bare Pd(111), surface Pd atom (bonded to 9 Pd, and to Mo of the adsorbate; 0.1 Å below the adsorbate-free surface's top heavy atom; one of 2 alike) beside the adsorbed product of the step MoCl5 → MoCl4* + Cl*, coverage 0.95 per nm² by r²SCAN ΔSCF on r²SCAN+rVV10 geometries (remark: its lab check passed, but had no case like this; may be in another magnetic state; the product may have lower forms) → initial-state contribution to the Pd 3d5/2 core-level shift relative to the substrate peak 0.41 eV